First-principles data

At the optB88-vdW//rev-vdW-DF2 level, the reaction Al(C2H5)3* → Al(C2H5)2* + C2H5* on Al-terminated RuAl(100) precovered with 11.2 F per nm² (1.07 nm² cell) (remark: the same calculation in rev-vdW-DF2 missed its lab check on clean surfaces' barriers; the layer rearranges into a higher form than its reference, and a lower one may exist; it binds differently on the clean surface) shows a TS energy shift, covered minus clean surface, gas-referenced of -0.64 eV.

According to r²SCAN+rVV10//rev-vdW-DF2, H₂O₂* → OOH* + H* on Mo(110) precovered with 2.9 (CH₃)₃CN/nm² (supercell area of 1.75 nm²) (remark: the same calculation in rev-vdW-DF2 missed its lab check on clean surfaces' barriers; only an estimate, as no saddle converged; a reactant or product has no intact minimum; the clean surface's cell may differ in width; the clean surface's value is doubtful) has a TS energy shift, covered minus clean surface, gas-referenced of -0.13 eV.

According to RPBE//rev-vdW-DF2, the elementary step H₂O* ⟶ OH* + H* on a Ru(0001) surface precovered with 2,3-dimethylbutadiene at 1.3 nm⁻² (1.59 nm² cell, dmbd: 2,3-dimethylbutadiene) (remark: the clean surface's cell may differ in width) has a TS energy shift, covered minus clean surface, gas-referenced of -0.11 eV.

At the r²SCAN+rVV10//rev-vdW-DF2 level, the reaction NH₃* → NH₂* + H* on Ir(211) precovered with 1.6 hfac per nm² (1.82 nm² cell, hfac: hexafluoroacetylacetonate) (remark: the same calculation in rev-vdW-DF2 missed its lab check on clean surfaces' barriers; the clean surface's cell may differ in width) shows a TS energy shift, covered minus clean surface, gas-referenced of -0.09 eV.

According to rev-vdW-DF2, the reaction SiHCl3* → SiCl3* + H* on Ni/Si-terminated NiSi(111) precovered with 1.9 (Cp) per nm² (1.54 nm² cell) (remark: this method missed its lab check on clean surfaces' barriers; the saddle is mainly another motion than the bond's breaking; the clean surface's cell may differ in width) has a TS energy shift, covered minus clean surface, gas-referenced of -0.13 eV.

According to RPBE//rev-vdW-DF2, the reaction Si2H6* → 2 SiH3* on Co/Si-terminated CoSi(100) precovered with 1.3 iPr-amd per nm² (1.56 nm² cell, iPr-amd: N,N'-diisopropylacetamidinate) (remark: the barrier may be too high, as the path starts above the reactants' lowest state; the clean surface's cell may differ in width) has a TS energy shift, covered minus clean surface, gas-referenced of 1.14 eV.

According to optB88-vdW//rev-vdW-DF2, Rh(acac)(CO)₂_ad → Rh(CH₃C(O)CHC(CH₂)O)(CO)₂_ad + H_ad on rhodium (211) bearing 7.9 preadsorbed NH per nm² (1.78 nm² cell, acac: acetylacetonate) (remark: the same calculation in rev-vdW-DF2 missed its lab check on clean surfaces' barriers; it binds differently on the clean surface) has a TS energy shift, covered minus clean surface, gas-referenced of 3.06 eV.

According to rev-vdW-DF2, the reaction Co(acac)2* → Co(acac)* + acac* on Al/Co-terminated CoAl(110) precovered with 5.0 CH3 per nm² (1.6 nm² cell, acac: acetylacetonate) (remark: this method missed its lab check on clean surfaces' barriers; the layer rearranges into a higher form than its reference, and a lower one may exist; the clean surface was searched harder than the layer; getting through the layer probably has a higher barrier; only an estimate, as no saddle converged; it binds differently on the clean surface) has a TS energy shift, covered minus clean surface, gas-referenced of 1.22 eV.

According to optB88-vdW//rev-vdW-DF2, SiI₂* → SiI* + I* on Si-terminated TaSi₂(10-12) with 15.7 Si/nm² preadsorbed (supercell area of 1.53 nm²) (remark: the same calculation in rev-vdW-DF2 missed its lab check on clean surfaces' barriers; the barrier may be too high, as the path starts above the reactants' lowest state; counts from the reactant's rearranged layer; the top may be too high, as its layer is in a higher form than the reactant's; the layer is metastable; the clean surface's value is doubtful) has a TS energy shift, covered minus clean surface, gas-referenced of 0.25 eV.

According to rev-vdW-DF2, the reaction SiCl* → Cl* + Si* on Ni-terminated δ-Ni2Si(100) (axes b < a < c) precovered with 3.8 SiCl per nm² (supercell area of 1.05 nm²) (remark: this method missed its lab check on clean surfaces' barriers; the clean surface's value is doubtful) has a TS energy shift, covered minus clean surface, gas-referenced of 0.10 eV.

At the r²SCAN+rVV10//rev-vdW-DF2 level, the elementary step AlI₃* → AlI₂* + I* on the Al-terminated (001) surface of θ-phase CuAl₂ at a preadsorbed Cl coverage of 8.2 nm⁻² (supercell area of 1.46 nm²) (remark: the same calculation in rev-vdW-DF2 missed its lab check on clean surfaces' barriers; the surface itself rearranges; the layer rearranges into a higher form than its reference, and a lower one may exist; it binds differently on the clean surface; the clean surface's value is doubtful) shows a TS energy shift, covered minus clean surface, gas-referenced of 2.03 eV.

According to RPBE//rev-vdW-DF2, the reaction Ta(CH3)3Cl2* + Al* → Ta(CH3)3Cl* + AlCl* on Al-terminated Al3Ta(110) precovered with 17.2 Al per nm² (1.4 nm² cell) (remark: a lower path, on which other bonds change too, may exist; the clean surface's value is doubtful; it binds differently on the clean surface) has a TS energy shift, covered minus clean surface, gas-referenced of 0.82 eV.

At the rev-vdW-DF2 level, the reaction Mo(N(CH3)2)4* → Mo(CH3NCH2)(N(CH3)2)3* + H* on Si-terminated tetragonal MoSi2(112) precovered with 19.4 Mo per nm² (supercell area of 1.65 nm²) (remark: this method missed its lab check on clean surfaces' barriers; the clean surface was searched harder than the layer; the clean surface's value is doubtful) shows a TS energy shift, covered minus clean surface, gas-referenced of -2.92 eV.

At the optB88-vdW//rev-vdW-DF2 level, the reaction Ti(CH₃)Cl₃* + H* → Ti(CH₃)Cl₂* + HCl* on Si-terminated C54-TiSi₂(111) precovered with 17.6 H per nm² (supercell area of 1.36 nm²) (remark: the same calculation in rev-vdW-DF2 missed its lab check on clean surfaces' barriers; the layer has a lower arrangement that the search missed; the barrier may be far too high, as the path may not begin at the reactant's lowest pose; the surface itself rearranges; the layer rearranges into a higher form than its reference, and a lower one may exist; the search may have missed a lower arrangement of the layer; may include a further rebuilding of the surface) shows a TS energy shift, covered minus clean surface, gas-referenced of 2.12 eV.

At the RPBE//rev-vdW-DF2 level, the reaction Ni(Cp)* → Ni(cyclo[CCHCHCHCH])* + H* on Si-terminated NiSi2(111) precovered with 15.6 Ni per nm² (supercell area of 1.15 nm²) (remark: it binds differently on the clean surface) shows a TS energy shift, covered minus clean surface, gas-referenced of -0.34 eV.

According to rev-vdW-DF2, the reaction Ni(acac)2* → Ni(acac)* + acac* on Al/Ni-terminated NiAl(110) precovered with 7.3 CH3 per nm² (1.64 nm² cell, acac: acetylacetonate) (remark: this method missed its lab check on clean surfaces' barriers; the layer rearranges into a higher form than its reference, and a lower one may exist; getting through the layer probably has a higher barrier; DFT didn't follow the whole path; it binds differently on the clean surface; the clean surface's value is doubtful) has a TS energy shift, covered minus clean surface, gas-referenced of 1.00 eV.

At the rev-vdW-DF2 level, the step SiHI₂* → SiI₂* + H* on F-precovered CsCl-type RuSi(110) (Ru/Si termination, 14.4 F nm⁻²) (supercell area of 0.97 nm²) (remark: this method missed its lab check on clean surfaces' barriers; the layer has a lower arrangement that the search missed; the surface itself rearranges; the layer rearranges into a lower form than its reference; the search may have missed a lower arrangement of the layer; may include a further rebuilding of the surface; the layer is metastable; only an estimate, as no saddle converged) shows a TS energy shift, covered minus clean surface, gas-referenced of 1.95 eV.